1. V-substituted 2H-WS2 (P63/mmc, 4.17% of W replaced, N_V = 7.7×10²⁰ cm⁻³), layered bulk, neutral dopants in a periodic supercell, undoped r2SCAN+rVV10 lattice parameters, without SOC: LAK on r2SCAN+rVV10 geometries (remark: not checked against measurements) height of the valence-band maximum (VBM) above the Fermi energy 0.402 eV, E_CBM − EF 1.534 eV
2. amorphous SiO2 with 4.1 Si-CH3 per nm², one impact of a neutral 25 eV Ar atom, incident along the normal, aimed at a point 0.1 Å from the highest Si atom, on a line that passes 1.28 Å from H 1.7 Å above the top and 1.40 Å from C 0.8 Å above the top, slab at 0 K: r2SCAN molecular dynamics (remark: the total energy wasn't well conserved; one trajectory, not a mean; a learned potential made the glass) max. recoil KE of any O slab atom 4.12 eV, max. recoil KE of any Si slab atom 3.82 eV, max. recoil KE of any C slab atom 3.80 eV, max. recoil KE of any H slab atom 0.99 eV